DFT results

* Ga3BAs3Sb (space group Cm): PET-OMat-S+D3(BJ) (machine-learned potential) elastic Debye temperature 312.8 K